Computed values

crystal  symmetry  theory  remark  formation energy [eV per atom]
SrCaZr$_2$N$_4$  Imma, no. 74  r2SCAN  -  -1.40
Zr3TiRh4  P4/mmm  r2SCAN+SOC  doubtful: it includes the strain energy of another functional's geometry  -0.79
NaSbSeS  P2/m, no. 10  PET-OMat-S (machine-learned potential)  -  -0.63
Nb$_3$GeC  Cmcm, no. 63  r2SCAN  -  -0.67
CoAlF6  R-3  r2SCAN  -  -2.96
Fe$_2$Pt$_2$Ni$_3$  C2/m, no. 12  BEEF-vdW  doubtful: it includes the strain energy of another functional's geometry  -0.10
Sn3GeS4Se4  P222  LDA  -  -0.26
Y$_2$ScN$_3$  Immm, no. 71  r2SCAN  -  -1.99
PtNi$_2$Si$_3$  R3m, no. 160  PBEsol  -  -0.46
InGa$_6$P$_7$  R3, no. 146  vdW-DF2  doubtful: it includes the strain energy of another functional's geometry  -0.34
CsIBr2  R-3m  r2SCAN  -  -1.28
SrMg$_5$TeSe$_5$  P1, no. 1  HSE06  -  -1.42